First-principles data

Calculations on aqueous [FeF2(H2O)4] (octahedral, quintet) with B3LYP-D4/C-PCM with no outer waters yield a minimum bond length r_min(Fe–F) of 1.942 Å, a greatest distance from Fe to a bonded F atom of 1.947 Å, a minimum Fe–O(H2O) bond distance of 2.252 Å and a maximum Fe–O(water) bond length of 2.302 Å.